| Compound | System | Method | Interatomic distance d(As-F) [Å] | Distance from the arsenic centre to a ligand chlorine atom [Å] | Chlorine–arsenic–chlorine angle [degrees] | Angle subtended at As by Cl and F [degrees] |
|---|---|---|---|---|---|---|
| gaseous AsFCl2 | name: dichlorofluoroarsine | ωB97X-D3(BJ) | 1.729 | 2.152 | 99 | 97 |